* diffusion of the B interstitial or interstitialcy along the Σ3 (112)[1-10] symmetric tilt grain boundary in diamond-cubic Si, charge 0: DFT-HSE06 (remark: not checked against measurements; a filled level lies in the conduction band, so the defect's own charge may not be the cell's) lowest activation energy for migration along the boundary minus that in the bulk 0.82 eV, migration barrier in the easiest direction minus the bulk's, plus the segregation energy -0.51 eV
* diffusion of the pair of substitutional W and a vacancy on Ta sites along the (11-21) twin boundary in WC-type TaN: RPBE (remark: not checked against measurements; not relaxed in its magnetic state) lowest activation energy for migration along the boundary minus that in the bulk -1.58 eV, migration barrier in the easiest direction minus the bulk's, plus the segregation energy -2.57 eV
* diffusion of the pair of substitutional P and a vacancy on Ti sites along the (113) twin boundary in C54 TiSi2, with a the shortest axis and c the longest: RPBE (remark: not checked against measurements; a path might leave an antisite behind; may depend on the cell's width; the defect's lowest form includes an antisite, and might come apart; a lower path may exist) lowest activation energy for migration along the boundary minus that in the bulk 1.33 eV, migration barrier in the easiest direction minus the bulk's, plus the segregation energy -2.76 eV